DFT results

NaMoNF4 in Cc, monoclinic
functional: r2SCAN meta-GGA
atomic volume: 15.4 Å3/atom

K3IrCl6 in R-3
functional: r2SCAN meta-GGA
net magnetic moment μ: 0.00 μ_B/atom

MnSbTe2Br in P3m1, trigonal
functional: r2SCAN+rVV10
maximum on-site magnetic moment: 4.47 μ_B
saturation magnetic polarisation Js: 0.00 T
energy of the lowest non-ferromagnetic order relative to the ferromagnetic state: -1 meV per magnetic atom

Ni3PS4 in C2, wavelength: 633, thickness: 200
functional: r2SCAN meta-GGA
remark: only rough, in a semimetal
median-to-maximum ratio of the plasma frequencies along the three principal axes: 0.88

BaSr4Au2O8 in I4/mmm
functional: r2SCAN meta-GGA
formation energy from the elements: -2.19 eV per atom

ZnBr3Cl in C2/c, monoclinic
functional: r2SCAN+rVV10
formation energy from the elements: -0.69 eV per atom

WO3 in P63cm, hexagonal
functional: HSE06 hybrid DFT
computed VBM–CBM gap: 3.30 eV
measured: WO3 (P21/c): band gap = 2.7 eV (indirect)

Li2HgGeTe4 in I-4, tetragonal
functional: r2SCAN+rVV10
crystal density: 5.33 g/cc
formation energy ΔEcp relative to the most competing phases: 15 meV atom⁻¹
E_coh per atom: 2.75 eV per atom

BaCdO2 in Pnma, orthorhombic
functional: r2SCAN meta-GGA
computed smallest direct gap: 1.55 eV

LiSr2AuSb2 in P-6m2, hexagonal
functional: DFT-LDA
atomic volume: 26.1 Å3/atom

Rb2KLuF6 in P21/c, monoclinic
functional: r2SCAN+rVV10
crystal density: 4.38 g/cc
formation energy ΔEcp relative to the most competing phases: 3 meV atom⁻¹
E_coh per atom: 4.85 eV per atom

ZrNbAs in I4/mmm, tetragonal
functional: r2SCAN meta-GGA
atomic volume: 18.4 Å3/atom

AcGaO3 in Cm, monoclinic
functional: r2SCAN+rVV10
atomic volume: 15.4 Å3/atom

Ba2P2TeO9 in P-1
functional: the Bethe-Salpeter equation (on r2SCAN's bands)
total oscillator strength of the lowest bright exciton: 0.32 per nm³
ΔEST: 555.8 meV
oscillator strength of the first bright exciton along its strongest polarization direction: 1.0 per nm³
BSE binding energy of the lowest singlet exciton: 0.945 eV
splitting between the lowest singlet and the lowest bright exciton: 32 meV
offset above S1 of the lowest singlet exciton that is not optically dark: 32 meV

Ca2Si2I in P63/mmc
functional: r2SCAN+rVV10
largest principal plasma frequency: 4.97 eV
largest minus smallest principal plasma frequency: 4.00 eV

β-AuSe in C2/m
functional: rev-vdW-DF2
crystal density: 9.80 g/cc
formation energy ΔEcp relative to the most competing phases: -29 meV atom⁻¹
electronic DOS g(EF): 0.12 per eV per atom

Zr5CoBi3 in P63/mcm, hexagonal
functional: a learned potential, quasi-harmonic to first order, on a structure that the potential relaxed and DFT didn't
MLIP-predicted CLTE at T = 300 K, averaged over the three axes: 10.6 ppm/K
average coefficient of linear thermal expansion between 300 and 1000 K from a machine-learned interatomic potential: 10.9 ppm/K
Grüneisen parameter γ at 300 K (MLIP): 1.92
αV KT (300 K, ML potential): 3.59 MPa/K
a-axis CTE at 300 K (MLIP): 9.4 ppm/K
αb (300 K, MLIP): 9.4 ppm/K

Mg2PdPt4Zn3 in Pmmm, orthorhombic
functional: DFT (PBEsol)
ρ(300 K): 3.9 μΩ·cm

LuNiAs in P-62m, hexagonal
functional: a learned potential, quasi-harmonic to first order, on a structure that the potential relaxed and DFT didn't
MLIP-predicted c-axis CTE at 300 K: 9.9 ppm/K

Ta2Nb in Cmme, orthorhombic
functional: r2SCAN meta-GGA
lowest optical phonon frequency at Γ: 42 cm-1
highest Γ-point phonon frequency without LO–TO splitting: 162 cm-1

LiAlF4 in P21/c, monoclinic
functional: DFT (PBEsol)
remark: without LO-TO splitting
ω_max(Γ): 700 cm-1

Li2ZnSnS4 in Pc, monoclinic
functional: r2SCAN+rVV10
formation energy from the elements: -1.05 eV per atom

Ac2AgGa7 in P-4m2, tetragonal
functional: linear response in PBEsol
electron-phonon coupling constant: 0.29

Ba2ZrO3F2 in I-4m2, tetragonal
functional: r2SCAN+rVV10
lowest optic-mode frequency ω_opt,min: 81 cm-1
ω_max(Γ) with LO–TO splitting: 703 cm-1

NH4In2I3 in P3m1
functional: r2SCAN meta-GGA
net magnetic moment μ: 0.00 μ_B/atom

rutile SnO2 in P42/mnm, tetragonal
functional: a calculation of effective masses (r2SCAN on HSE06's structure, without spin-orbit coupling)
remark: or more
CB to CB+1 separation ΔE at the CBM k-point: 5.00 eV

NaSi5BO12 in P21, monoclinic
functional: r2SCAN+rVV10
net magnetic moment μ: 0.00 μ_B/atom

Pb3(BO3)2 in R-3c, rhombohedral
functional: r2SCAN meta-GGA
crystal density: 7.79 g/cc
formation energy ΔEcp relative to the most competing phases: 58 meV atom⁻¹
E_coh per atom: 5.30 eV per atom

Ag6SbAsS6 in R3, rhombohedral
functional: HSE06 hybrid DFT
computed smallest direct gap: 2.45 eV

CrAsO4 in Cmmm, orthorhombic
functional: r2SCAN meta-GGA
electron density-of-states effective mass: 0.71 m_e
m*e along the lightest axis: 0.63 m_e
heaviest principal electron mass: 0.82 m_e
CB to CB+1 separation ΔE at the CBM k-point: 1.57 eV
hole density-of-states effective mass: 2.54 m_e
effective hole mass mh* along the direction of smallest mass: 2.18 m_e

Al(SCN)Cl2 in Pmc21
functional: r2SCAN+rVV10
εs: 6.0

ThSiS in P4/nmm, tetragonal
functional: r2SCAN meta-GGA
atomic volume: 22.1 Å3/atom